DFT results

Within CCSD(T)//ωB97X-D3(BJ), gas-phase SeOF4 fragmenting into SeF4 and atomic oxygen (remark: not checked against measurements) is found to have a BDE(0 K) of 1.99 eV. Within r2SCAN+rVV10, single Li atom on free-standing monolayer 1H-WS2 with a V_WS3 vacancy complex (one W and three neighbouring S, cut from the upper face) (remark: this method missed its lab check) is found to have an E_bind at the most favourable binding site, free-atom reference, positive when bound of 2.74 eV, an energy of the transition state for crossing the sheet, with the free atom as zero of -2.40 eV, an E_f at the lowest-energy site (μ_Li = bulk Li) of -1.12 eV, an E_f of the penetration transition state (μ_Li = bulk Li) of -0.78 eV, an energy at the global minimum site vs. adatom on the pristine sheet of -1.29 eV and an energy at the through-sheet saddle point with respect to an adatom on the defect-free sheet of -0.95 eV. Within rev-vdW-DF2//r2SCAN+rVV10, the reaction OH(surface) + 1/2 F2(g) → F(surface) + 1/2 O2(g) + 1/2 H2(g) on Al2O3 (amorphous, OH-terminated, rearranged) with F substituted for OH at an areal density of 3.6 nm⁻² (A = 1.11 nm² per surface cell) (remark: not checked against measurements; a rebuilt layer, which a real surface needn't reach; one patch of a glass that a learned potential made) is found to have a coverage-averaged reaction energy, 0 → this coverage of -0.72 eV. the gas-phase reaction GeMe3(NHiPr) → GeHMe3 + HN=CMe2 was studied in PBE0-D3(BJ), where its magnitude of the imaginary frequency at the transition state equals 758 cm-1, its dTS(C-H), breaking bond equals 1.389 Å, its dTS(Ge-N), breaking bond equals 2.309 Å and its transition-state Ge-H bond length (bond being formed) equals 1.743 Å.